Calculated properties

r2SCAN gives TaAu2 (I4/mmm) a ρph(300 K) along the best-conducting direction (r2SCAN) of 9.08 μΩ cm, a resistivity ratio of the least conductive to the most conductive direction at the r2SCAN level of 1.53, a Ziman resistivity ρe-ph at T = 77 K (r²SCAN) of 2.03 μΩ cm, a temperature coefficient of the phonon-limited resistivity at 300 K in r2SCAN of 0.347 % per K, a Drude mean free time of electrons at 300 K from the r2SCAN functional of 9.3 fs and an intraband plasma energy at the r2SCAN level of 7.15 eV.
r2SCAN predicts that Zr2AlN (P6_3/mmc, no. 194) has a ρph(300 K) along the best-conducting direction (r2SCAN) of 22.32 μΩ cm, a resistivity ratio of the least conductive to the most conductive direction at the r2SCAN level of 1.33, a Ziman resistivity ρe-ph at T = 77 K (r²SCAN) of 2.66 μΩ cm, a temperature coefficient of the phonon-limited resistivity at 300 K in r2SCAN of 0.401 % per K, a Drude mean free time of electrons at 300 K from the r2SCAN functional of 12.1 fs and an intraband plasma energy at the r2SCAN level of 4.08 eV.
r2SCAN gives Hf2MoAl3 (R-3m, no. 166) a ρph(300 K) along the best-conducting direction (r2SCAN) of 22.63 μΩ cm, a resistivity ratio of the least conductive to the most conductive direction at the r2SCAN level of 2.16, a Ziman resistivity ρe-ph at T = 77 K (r²SCAN) of 5.71 μΩ cm, a temperature coefficient of the phonon-limited resistivity at 300 K in r2SCAN of 0.362 % per K, a Drude mean free time of electrons at 300 K from the r2SCAN functional of 9.3 fs and an intraband plasma energy at the r2SCAN level of 3.86 eV.
r2SCAN predicts that PrRu2Si2 (I4/mmm) has a ρph(300 K) along the best-conducting direction (r2SCAN) of 9.31 μΩ cm, a resistivity ratio of the least conductive to the most conductive direction at the r2SCAN level of 2.13, a Ziman resistivity ρe-ph at T = 77 K (r²SCAN) of 1.95 μΩ cm, a temperature coefficient of the phonon-limited resistivity at 300 K in r2SCAN of 0.382 % per K, a Drude mean free time of electrons at 300 K from the r2SCAN functional of 15.7 fs and an intraband plasma energy at the r2SCAN level of 4.65 eV.